First-principles data

r2SCAN gives an O vacancy near the nitrided SiO2/4H-SiC interface (polar faces) (5.4 Å into the amorphous SiO2 from interface 2, the C face, (000-1), of 4H-SiC against nitrided SiO2, at a site bonded to 2 Si, Fermi level at the VBM of 4H-SiC, against O2 molecules) (remark: one site in one model; the carrier is trapped on other atoms nearby; its rebonding leaves an atom further out short of a bond; not checked against measurements) a formation energy, charge state +1 of 4.77 eV.

TASK on r²SCAN+rVV10 geometries predicts that an orthorhombic (Pca2_1) Hf0.5Zr0.5O2(001) ferroelectric capacitor with O-terminated IrO2(100) electrodes at zero bias (8 cation planes thick, ordered alloy, rutile IrO2 strained to fit the film, abrupt single-domain model, polarization counted from cubic fluorite, with 1/2 N added for each outermost cation at its top interface, polarized toward the top interface) (remark: not checked against measurements) has an out-of-plane electric field in the film (negative when opposite to the polarization) of -5.0 MV/cm.

ωB97M-V/SMD//B3LYP-D4 with no outer waters gives aqueous [Hf(C3H4O3)(OH)4]²⁻ (distorted octahedral, singlet, ligand bound by 1 alcohol O and 1 carboxyl O; ligand, in any protonation state: L-lactate) an IAO net charge q(Hf) of 1.63 e, an intrinsic atomic orbital charge on the L-lactate ligand of -1.32 e, an IAO group charge averaged over the hydroxide ligands of -0.58 e and an IAO charge on the most positive H of 0.380 e.

PBE0-D3(BJ)/SMD//B3LYP-D4 predicts that the aqueous oxidation of the Si-As bond of SiH2(OH)-AsH2 (a cluster model of arsenic-doped silicon) by ClO⁻ (3 further explicit waters, etchant at 1 mol/L, one-step oxidation) (remark: this method missed its lab check) has a free energy of the pre-reaction complex with respect to the isolated reactants at 25 °C of 12.7 kJ mol⁻¹, a Gibbs energy of the transition state relative to the separated reactants (Si-O forms, As-O forms, Si-As breaks and O-Cl breaks, 25 °C) of 38.6 kJ/mol and a ΔG of the product complex vs. separated reactants (25 °C) of -334.9 kJ mol⁻¹.